DFT results

interface between cobalt(0001) and tungsten trioxide (−101) (monoclinic tungsten trioxide type) / r2SCAN+rVV10 (remark: this method failed a lab check: a work of adhesion's change between two substrates) / interfacial work of separation 0.980 J m-2 / work of adhesion (limited to the metal's work of cohesion) 0.980 J m-2 / contact angle θ 128 deg
hexagonal tungsten carbide (10-10) deposited on titanium disilicide (111) (Fddd), coincidence cell 2 / r2SCAN+rVV10 / interfacial work of separation 3.02 J m-2 / shortest interatomic distance across the interface 1.78 Å / V_CPD 0.861 eV
titanium dioxide (112) (I41/amd) deposited on tetragonal AlInP2(112) [zincblende (110)] / r2SCAN+rVV10 / interfacial work of separation 0.849 J m-2 / shortest interatomic distance across the interface 1.74 Å / interface dipole -0.0448 eV
cubic Ba3SnO(110) deposited on orthorhombic platinum dioxide (010) / r2SCAN+rVV10 (remark: this method failed a lab check: work of separation) / interfacial work of separation 3.06 J m-2
P4/nmm SnO(001) on R-3m KPrO2(10-14) / r2SCAN+rVV10 / interfacial work of separation 0.323 J m-2 / shortest interatomic distance across the interface 3.62 Å / interface dipole 0.249 eV
trigonal magnesium iodide (0001) deposited on α-GaGeTe(0001), coincidence cell 2 / r2SCAN+rVV10 / interfacial work of separation 0.183 J m-2 / shortest interatomic distance across the interface 3.95 Å / interface dipole -0.0855 eV
Fm-3m Co2MnGe(110) on Pnma Bi2S3(100) / r2SCAN+rVV10 (remark: this method failed a lab check: work of separation) / interfacial work of separation 1.82 J m-2
ReO3-type scandium fluoride (110) deposited on B1 lithium fluoride (100), coincidence cell 2 / r2SCAN+rVV10 / interfacial work of separation 0.422 J m-2 / shortest interatomic distance across the interface 1.84 Å / interface dipole 3.72 eV
cubic cadmium sulfide (110) deposited on orthorhombic indium monosulfide (010) / r2SCAN+rVV10 / interfacial work of separation 0.803 J m-2 / shortest interatomic distance across the interface 2.46 Å / interface dipole -0.946 eV
4H-CdBr2(0001) [4H polytype] deposited on monoclinic manganese phosphorus trisulfide (001) / r2SCAN+rVV10 / interfacial work of separation 0.201 J m-2 / shortest interatomic distance across the interface 3.54 Å / interface dipole -0.0202 eV
cubic silver bromide (110) deposited on orthorhombic perovskite lanthanum chromite (100) / r2SCAN+rVV10 / interfacial work of separation 1.21 J m-2 / shortest interatomic distance across the interface 2.17 Å / interface dipole -0.142 eV
hexagonal gallium nitride (11-20) deposited on cubic zinc sulfide (100) / r2SCAN+rVV10 / interfacial work of separation 1.58 J m-2 / shortest interatomic distance across the interface 1.93 Å / interface dipole 0.610 eV